Computed values

hexagonal AlCTaTi (P-6m2, #187) by MACE-MPA-0 (machine-learned potential) → average volume per atom 14 Å3/atom
orthorhombic B2CoNi3 (Fmm2, #42), +2% strain along [001], no Poisson relaxation by PBEsol → mean distance to the closest neighbouring atom 2.111 Å, minimum first-shell coordination distance d_min of Co 2.103 Å, maximum first-shell bond length around cobalt 2.687 Å
tetragonal CaO6SrTi2 (P4mm, #99), biaxial ε∥ = +1.2%, (001) plane by PBEsol (remark: doubtful) → minimum first-shell coordination distance d_min of Sr 2.666 Å, maximum first-shell bond length around strontium 2.890 Å
rhombohedral Al2AsP (R3m, #160) by GFN1-xTB (tight binding) → elastic tensor component C44 27.87 GPa, Voigt-Reuss-Hill Poisson ratio ν_VRH 0.294, Vickers hardness HV from an empirical formula 4.938 GPa, longitudinal sound velocity vl (polycrystalline) 6.022 km/s, transverse sound velocity vt of the polycrystalline aggregate 3.255 km/s, Debye characteristic temperature from elastic data 388.9 K
monoclinic Ag2MgSe4Sn (C2/m, #12) by PW91 → N(E) within ~0.2 eV of EF 0.348 states/eV per atom
MnS (F-43m), at 2 GPa by PBEsol → N(E) within ~0.2 eV of EF 0.730 states/eV per atom, Fermi velocity averaged over the Fermi surface 3.964 10⁵ m/s, spin polarisation near the Fermi level -4.60 %, highest spin magnetic moment among all atomic sites 3.732 μB, enthalpy relative to the NiAs-type phase 285.6 meV atom⁻¹ [measured: MnS (β, F-43m) at ambient pressure: ordered moment 5 μB (for Mn, 4.7 K)]
monoclinic Ge3Ni5 (C2/c, #15), at a pressure of 15 GPa by PBEsol → average volume per atom 11 Å3/atom
tetragonal CoMoSi2Zr (I-4m2, #119) by LAK (remark: doubtful: it includes the strain energy of another functional's geometry) → heat of formation -0.4 eV/atom